Si(001)-2×1 with H termination, neutral In atom on Si's site, simulation cell of area 2.36 nm² / r2SCAN+rVV10 / mean length of the In atom's bonds to the host (in the top atomic layer): 2.67 Å / mean length of the In atom's bonds to the host (in the second atomic layer): 2.62 Å / mean length of the In atom's bonds to the host (in the third atomic layer (between the dimer rows)): 2.57 Å / mean length of the In atom's bonds to the host (in the third atomic layer (under a dimer row)): 2.56 Å / mean length of the In atom's bonds to the host (in the fourth atomic layer (between the dimer rows)): 2.56 Å / mean length of the In atom's bonds to the host (in the fourth atomic layer (under a dimer row)): 2.52 Å